AlB3AsSb3 in Pmm2 was studied in PET-OMAD-S (machine-learned potential), where its lowest optical phonon at the zone centre (negative if imaginary) equals 87.93 cm⁻¹.